Within r2SCAN+rVV10, the band of the Ge-O stretch of O bonded to Ge and Si (mixed with the Si-O stretch of O bonded to Ge and Si; one mode per cell) at the reacting site after the step O-H* + SiMe3(NMe2) → O-SiMe3* + HNMe2 on Ge(100)-(2×1) with 0.5 ML OH and 0.5 ML H (one of each on every dimer, OH all on one side of the row) (1.3 nm² cell) (remark: the product may have lower forms) is found to have a vibrational frequency in the harmonic approximation of 504 cm^-1 and a harmonic frequency with H replaced by D of 475 cm^-1.
C on Al's site next to Ca on Al's site in alpha-Al2O3 (space group R-3c) (charge 0, C1 symmetry, local vibrational mode: the highest of 3, mainly a stretch of O-C) was studied in RPBE at r2SCAN's lattice (remark: its lab check passed, but had no case like this), where its vibrational frequency in the harmonic approximation equals 1562 cm^-1.
Within RPBE at r2SCAN's lattice, Ge_Si-C_i in Si-I (charge -1, Cs symmetry, local vibrational mode: the highest of 2) is found to have a harmonic vibrational frequency (64-site supercell, single k-point) of 1002 cm^-1.
Within HSE06 at r2SCAN's lattice, the point defect N_i in beta-Si3N4 (space group P63/m, #176) (charge 0, C1 but nearly Cs symmetry, local vibrational mode: the 2nd highest of 2, an asymmetric Si-N-Si stretch, in a phonon gap) (remark: its lab check passed, but had no case like this) is found to have a vibrational frequency in the harmonic approximation of 833 cm^-1.
As_Si-Mg_Si in 4H-SiC (4H polytype, charge +1, Cs symmetry, local vibrational mode: the 4th highest of 4, mostly of atoms other than the defect's Mg, in a phonon gap) was studied in r2SCAN (remark: its lab check passed, but had no case like this), where its vibrational frequency in the harmonic approximation equals 650 cm^-1 and its vibrational frequency in the harmonic approximation with magnesium-26 rather than magnesium-24 in the defect center equals 650 cm^-1.
C on S's site next to Cl on S's site in 2H-MoS2 (space group P63/mmc) (2H polytype, at the measured lattice, charge -1, C3v symmetry, local vibrational mode: the highest of 2, 2-fold degenerate) was studied in PBEsol, where its vibrational frequency in the harmonic approximation equals 643 cm^-1.
Within PBEsol, the band of the in-plane vibration of H bonded to three Ru (the higher in wavenumber of 2 such; one mode per cell) at the reacting site after the step H2O → OH* + H* (H2O dissociates at a bond to H) on clean Ru(0001) (1.0 nm² cell) (remark: such values missed their lab check in r2SCAN+rVV10; the product may have lower forms) is found to have a vibrational frequency in the harmonic approximation of 844 cm^-1.
The band of the bend of PH bonded to two In and P (the lower in wavenumber of 2 such; 4 modes per cell) on InP(100)-(2×2), ending in P dimers with one H each (1.4 nm² cell) was studied in PBEsol, where its harmonic band position averaged over modes with intensities as weights equals 538 cm^-1.
C_Si-Li_i in α-quartz SiO2 (space group P3221, #154) (charge +1, C2 symmetry, local vibrational mode: the 3rd highest of 3, in a phonon gap) was studied in r2SCAN (remark: its lab check passed, but had no case like this), where its vibrational frequency in the harmonic approximation equals 946 cm^-1 and its ω_harm (¹²C → ¹³C at the defect's C) equals 924 cm^-1.
The band of the O-H stretch of OH bonded to Hf (one mode per cell) at the reacting site before the step OH* + CF3COOH → O2CCF3* + H2O on hydroxylated monoclinic HfO2(-111), with 2.3 terminal OH and 2.3 bridging OH per nm² (1.3 nm² cell) was studied in r2SCAN+rVV10 (remark: such values missed their lab check in r2SCAN+rVV10), where its vibrational frequency in the harmonic approximation equals 3809 cm^-1, its anharmonicity-corrected wavenumber (Morse model) equals 3623 cm^-1 and its harmonic frequency with H replaced by D equals 2772 cm^-1.
The point defect C_i in wurtzite AlN (space group P63mc, #186) (charge -2, Cs symmetry, local vibrational mode: the 2nd highest of 2) was studied in HSE06 at r2SCAN's lattice (remark: may lie within the host's longitudinal optical band), where its vibrational frequency in the harmonic approximation equals 914 cm^-1.
Within PBEsol, the band of the torsion of OH2 bonded to Ga (the 2nd highest in wavenumber of 3 such; one mode per cell) on GaN(0001) with Ga on-top site coverages θ(OH) = 0.75 and θ(H2O) = 0.25 (1.0 nm² cell) (remark: the slab has an unscreened polarization field) is found to have a vibrational frequency in the harmonic approximation of 835 cm^-1.